Simulation summary

formula; case; method; remark; ¹¹⁵In C_Q [MHz]
amorphous InGaZnO4 (cooled at 270 K/ps); In atom (bonded to 6 O at 2.16 to 2.23 Å), defect-free, quenched sample 1; r2SCAN with semicore states; "such values missed their lab check, which had only other elements; a learned potential made the glass"; 183